Calculated properties

| Formula | Case | Theory | Remark | Result |
|---|---|---|---|---|
| the reaction CH3CH2I* → C2H5* + I* on Mo(110) precovered with 1.7 PhEt per nm² | 1.75 nm² cell, PhEt: ethylbenzene | harmonic transition-state theory on rev-vdW-DF2 | this method missed its lab check on clean surfaces' barriers; a structure isn't fully relaxed; the search may have missed a lower arrangement of the layer | log10 of the forward rate constant in s⁻¹ (200 °C) 10.5; log10 of the forward rate constant in s⁻¹ (300 °C) 11.0; log10 of the forward rate constant in s⁻¹ (400 °C) 11.4; log10 of the backward rate constant in s⁻¹ (300 °C, per site at unit coverages) -6.5 |
| the reaction Ru(Me-amd)2(CO)2* → Ru(Me-amd)2(CO)* + CO* on Ru(0001) precovered with 15.7 Zn per nm² | 1.59 nm² cell, Me-amd: N,N'-dimethylacetamidinate | harmonic transition-state theory on optB88-vdW//rev-vdW-DF2 | the same calculation in rev-vdW-DF2 missed its lab check on clean surfaces' barriers; may be too fast, as any rise to the separated fragments isn't counted | log10 of the forward rate constant in s⁻¹ (200 °C) -2.5; log10 of the forward rate constant in s⁻¹ (300 °C) -0.3; log10 of the forward rate constant in s⁻¹ (400 °C) 1.2; log10 of the reaction probability per collision from the gas (300 °C) -12.6 |
| bond scission in HCOOH* to give HCO* and OH* on Rh(211) with a pre-existing CH2CHCH2 adlayer of density 2.8 nm⁻² | simulation cell of 1.07 nm² in the surface plane | harmonic transition-state theory on RPBE//rev-vdW-DF2 | the layer rearranges into a higher form than its reference, and a lower one may exist; the reactant is unbound in this method, so this means little | log10 of the forward rate constant in s⁻¹ (200 °C) 3.8; log10 of the forward rate constant in s⁻¹ (300 °C) 5.3; log10 of the forward rate constant in s⁻¹ (400 °C) 6.3 |
| bond scission in Ir(CH2CHCH2)3* to give Ir(CH2CHCH2)2* and CH2CHCH2* on Ir(211) with a pre-existing CO adlayer of density 7.7 nm⁻² | simulation cell of 1.82 nm² in the surface plane | harmonic transition-state theory on RPBE//rev-vdW-DF2 | may be too fast, as any rise to the separated fragments isn't counted; the reactant is unbound in this method, so this means little | log10 of the forward rate constant in s⁻¹ (200 °C) 5.6; log10 of the forward rate constant in s⁻¹ (300 °C) 6.8; log10 of the forward rate constant in s⁻¹ (400 °C) 7.6 |
| ScI3* dissociation to ScI2* and I* on the Al/Sc-terminated Al3Sc(111) surface at a preadsorbed Al coverage of 16.4 nm⁻² | simulation cell of 1.16 nm² in the surface plane | harmonic transition-state theory on r2SCAN+rVV10//rev-vdW-DF2 | the same calculation in rev-vdW-DF2 missed its lab check on clean surfaces' barriers; the surface itself rearranges; the barrier may be too high, as the path starts above the reactants' lowest state; the saddle has no imaginary mode on a rigid slab; the saddle is mainly another motion than the bond's breaking; may be too fast, as any rise to the separated fragments isn't counted | log10 of the forward rate constant in s⁻¹ (200 °C) 3.9; log10 of the forward rate constant in s⁻¹ (300 °C) 5.4; log10 of the forward rate constant in s⁻¹ (400 °C) 6.4 |
| reaction Ti(CH3)Cp2* → TiCp2* + CH3* on Si/Ti-terminated C54-TiSi2(131) (axes a < b < c) | - | harmonic transition-state theory on rev-vdW-DF2 | this method missed its lab check on barriers; an adsorbate's ring lies on the surface, and has nearly left its metal | log10 of the forward rate constant in s⁻¹ (200 °C) 6.4; log10 of the forward rate constant in s⁻¹ (300 °C) 7.6; log10 of the forward rate constant in s⁻¹ (400 °C) 8.4; log10 of the backward rate constant in s⁻¹ (300 °C, per site at unit coverages) 1.4 |
| reaction NiCp(NO)* → Ni(cyclo[CCHCHCHCH])(NO)* + H* on Ni/Si-terminated NiSi(010) (axes b < a < c) | - | harmonic transition-state theory on rev-vdW-DF2 | this method missed its lab check on barriers | log10 of the forward rate constant in s⁻¹ (200 °C) -0.3; log10 of the forward rate constant in s⁻¹ (300 °C) 1.9; log10 of the forward rate constant in s⁻¹ (400 °C) 3.5; log10 of the reaction probability per collision from the gas (300 °C) 0.0 |